LDA run on CaCu4P2 [#166], under biaxial strain of +0.5% in the (0001) plane finished: density of states N(E) averaged over approximately EF ± 0.2 eV = 0.197 states/eV per atom
HSE06 run on Cu2HgSnSe3Te [#8], under biaxial strain of -1% in the (010) plane (remark: doubtful) finished: theoretical minimum vertical band gap = 0.348 eV